DFT results

DFT-LDA run on hexagonal TiS2 (P6_3/mmc) (remark: doubtful) finished: electronic density of states near the Fermi level (within about 0.2 eV) = 0.344 states/eV per atom
rev-vdW-DF2 run on NbAsBr (P3m1) finished: electronic density of states near the Fermi level (within about 0.2 eV) = 0.796 states/eV per atom
AM05 run on tetragonal ordered K0.5Na1.5Ga3 (I4mm) finished: electronic density of states near the Fermi level (within about 0.2 eV) = 0.071 states/eV per atom
DFT (PBEsol) run on trigonal Re2SSeTe2 (P3m1), cell parameters taken from W2SSeTe2 finished: electronic density of states near the Fermi level (within about 0.2 eV) = 0.941 states/eV per atom, largest local spin magnetic moment μ_spin = 0.000 μ_B